[EAM (force field)] PtNiCu2 (space group Cm, #8): bulk modulus = 175 GPa
[PBEsol] MgSiP2(010) (space group Pna2_1, #33), 8.1 Å film (remark: doubtful: it includes the strain energy of another functional's geometry): surface energy = 0.74 J/m²
[PBE] CdZnGe2O6 (space group R3, #146), neutral germanium vacancy (VGe) (site 1 of 2), 40-atom cell: net spin moment of the cell = 4 μB, largest spin moment on one atom = 0.322 μB
[PBEsol] TiNb2MoN4 (space group P-3m1, #164), neutral niobium-on-molybdenum antisite (NbMo), 32-atom cell: density of states within about 0.4 eV of the Fermi level = 0.390 states/eV per atom
[r²SCAN] Ge3Si (space group P3m1, #156): lattice constant a = 3.948 Å, lattice constant c = 19.58 Å
[r2SCAN+D3(BJ)] NbWSe4 (space group Cm), sheet, 2 layers: work function = 5.53 eV
[PBE] Hf2ZrC3(001) (space group Immm, #71), 14.6 Å film: density of states within about 0.2 eV of the Fermi level = 0.297 states/eV per atom
[revPBE] KMnS2(001) (space group C2/c, #15), 4.9 Å film: calculated band gap = 0.98 eV
[PBEsol] Si3CSn2 (space group Imm2), (010) surface, 11.8 Å film: work function = 4.39 eV
[MACE-MPA-0 (machine-learned potential)] In2GaAlO6 (space group P-6m2, #187), neutral oxygen vacancy (VO) (next to 3 Ga), 30-atom cell, from the pure elements: defect formation energy = 4.62 eV
[vdW-DF-C09] FeSe (space group P4/nmm, #129), 2D slab, 1 layer (remark: doubtful: it includes the strain energy of another functional's geometry): energy of formation = -0.04 eV per atom
[PBEsol] ZnSiAsSb (space group R3m, #160): density of states within about 0.4 eV of the Fermi level = 0.088 states/eV per atom
[PBE] cuprite (Cu2O): bulk modulus = 110 GPa [expt.: bulk modulus 105 GPa]
[HSE06@PBE] PbO, sheet: ionization potential = 5.70 eV
[PBE+D3] tellurantimony (Sb2Te3), neutral antimony vacancy (VSb), under +2% of biaxial strain in the (0001) plane, 35-atom cell, Te-rich: defect formation energy = 1.28 eV
[LDA] Fe2SSe (space group P4mm, #99), 2D slab, 1 layer (remark: doubtful): work function = 4.18 eV
[r²SCAN] MoB2 (space group P63/mmc), C substituting for B (site 2 of 3), 12.5% C: density of states within about 0.4 eV of the Fermi level = 0.399 states/eV per atom
[r2SCAN+rVV10] ZrTiS4 (space group P-3m1, #164), phosphorus incorporated on the sulfur sublattice (PS) (next to 3 Zr), 1 in 16 (remark: doubtful): net spin moment of the cell = 0.312 μB, largest spin moment on one atom = 0.074 μB
[PBEsol] Hf5CP2N2 (space group Cm, #8) (remark: doubtful: it includes the strain energy of another functional's geometry): energy of mixing from Hf5CN4 and Hf5CP4 in the I4/m structure = 201.7 meV/atom
[LDA] HfTiGe2 (space group Amm2): density of states within about 0.2 eV of the Fermi level = 0.438 states/eV per atom, mean Fermi velocity = 4.032 10⁵ m/s
[PBEsol] ZrPtSi(110) (space group F-43m, #216), 8.6 Å film: mean distance to the nearest neighbour = 2.527 Å, distance between the film's outermost nuclei = 6.579 Å, shortest distance between two atoms = 2.431 Å
[PBEsol] In2Ga2As2SbP (space group Pm, #6): volume = 26.0 Å³ per atom
[PBE] WIr3O8 (space group Cmmm, #65), neutral oxygen vacancy (VO) (site 1 of 3), 24-atom cell: mean outward shift of the defect site's first shell of neighbours = -0.130 Å, largest shift of a host atom = 0.181 Å
[PBEsol] BeAlB, (110)-cut slab, about 9 Å thick, with Mg for the outermost Al: work function = 3.88 eV
[PBEsol] Ti2TaPd3Si3 (space group Amm2, #38): density of states within about 0.4 eV of the Fermi level = 0.564 states/eV per atom
[PBE] PbSi5C6 (space group P31m), (10-10) surface, 9.6 Å film: electron affinity = 4.33 eV
[PBEsol] AlTaO4(010) (space group C2/c, #15), 10.0 Å film: surface energy = 1.84 J/m²
[PBE+D3(BJ)] Se (space group C2, #5): lattice constant a = 7.042 Å, lattice constant b = 4.070 Å, lattice constant c = 5.128 Å, density = 5.353 g/cm³, mean distance to the nearest neighbour = 2.441 Å, mean distance from Se to its 2 nearest neighbours = 2.441 Å [expt.: Se (γ, hexagonal, P3121): density 4808 kg/m³]
[PBE] Fe(001) (space group Fm-3m, #225), 13.6 Å film (remark: doubtful): work function = 4.36 eV [expt.: Fe (bcc, Im-3m): work function 4.68 eV (single crystal, (001) face)]
[PBE] HfZr2GeO8 (space group Pm, #6), neutral oxygen vacancy (VO) (site 4 of 8), 24-atom cell: calculated widest gap near the Fermi level = 3.565 eV, calculated gap between filled and empty levels = 3.565 eV
[PBEsol] beta-SnF2(001), 16.3 Å film: surface energy = 0.15 J/m²
[PBE] Pb5S4Se (space group R-3m, #166) (remark: doubtful: it includes the strain energy of another functional's geometry): energy of formation = -0.55 eV per atom